DFT results

compound; space group; system; functional; γ_surf [J m-2]
YSc4N5(110) surface; I4/m; d_slab = 10.2 Å; PET-MAD-S 1.6 (machine-learned potential); 2.03